Be substituting for Si in orthorhombic SiSe2 (Ibam) (1 in 12) was studied in DFT (r2SCAN), where its calculated widest band gap in the vicinity of the Fermi level equals 1.957 eV and its calculated energy of the lowest unoccupied state relative to the highest occupied state equals 0.000 eV. Experimentally, undoped SiSe2 (phase not stated) has a band gap of 2.4 eV.
The Se_As defect (next to 1 Ca, 3 Y and 2 Zr) in CaY2ZrAs4 (P2/m, monoclinic) (1 in 16) was studied in SOGGA (remark: doubtful: it includes the strain energy of another functional's geometry), where its energy of substitution equals -1.05 eV.
The (010) surface of Ca3Ni2Ga4 (C2/m, monoclinic) (8.6 Å film) was studied in DFT (PBEsol), where its specific surface energy equals 1.07 J/m^2.
Within PET-OMat-S+D3(BJ) (machine-learned potential), Na2PtS2 (Immm) is found to have an isotropic shear modulus μ (Hill approximation) of 13.86 GPa, a Hill Young's modulus E_H of 38.09 GPa, a Hill-averaged Poisson ratio of 0.374, a longitudinal wave speed c_L in a polycrystal of 3.603 km/s, a polycrystalline transverse sound velocity of 1.617 km/s and a Θ_D (elastic) of 203.1 K.
Sc2ZnVO6 (P1, triclinic) was studied in r²SCAN-L, where its maximum local spin moment equals 0.928 Bohr magnetons.
The As_P defect in CaRh2P2 (I4/mmm, tetragonal) (25% As) was studied in LAK, where its electronic density of states near the Fermi level (within about 0.4 eV) equals 0.529 states/eV per atom.
Within DFT (PBEsol), the Pd_Al defect in Ti5Al2C3 (R-3m, rhombohedral) (1 in 8) is found to have an energy of substitution of 0.44 eV.
Within DFT (r2SCAN), the Va_Au^{0} defect in BaMgAuZn (R3m, rhombohedral) (32-atom cell) is found to have an electronic density of states near the Fermi level (within about 0.4 eV) of 0.596 states/eV per atom.